Simulation summary

Rb₂Li₂US₄ (C2/m) / HSE06 hybrid DFT / computed least direct gap: 2.89 eV
LiNdP4N8 (Pnma) / HSE06 hybrid DFT (remark: 4f levels left out) / computed band gap: 4.81 eV
K₂NpO₂Cl₄ (C2/m) / HSE06 hybrid DFT / sizes of the largest moments within atomic spheres (Np): 0.81 μB
FeCo₅ (P3̄m1) / r2SCAN meta-GGA / computed band gap: 0.00 eV
ScMn2Si2 (I4/mmm) / r2SCAN meta-GGA / nearest neighbours (Si–Si): 2.35 Å / nearest neighbours (Mn–Si): 2.36 Å / nearest neighbours (Sc–Si): 2.91 Å
Sc₅Mg₂Ag₂Zn (P4/mbm) / r2SCAN meta-GGA / nearest neighbours (Sc–Ag): 2.74 Å / nearest neighbours (Sc–Zn): 2.83 Å / nearest neighbours (Mg–Ag): 3.02 Å
YZr4Rh5 (P4/mmm) / r2SCAN meta-GGA / interband ε2 (3 eV): 12 / interband ε2 (5 eV): 12
SrGeTeO₆ (P312) / HSE06 hybrid DFT / computed band gap: 5.13 eV
SrPrIO₆ (P3̄1c) / HSE06 hybrid DFT (remark: 4f levels left out) / computed band gap: 4.47 eV
La₆RuTe₅ (C2/m) / r2SCAN+rVV10 / computed band gap with spin-orbit coupling: 0.00 eV
VRh2Ir (Ama2) / r2SCAN meta-GGA / bulk modulus: 302 GPa
BaMnO₂Br (Cmcm) / r2SCAN+U / mean electron effective mass: 2.60 electron masses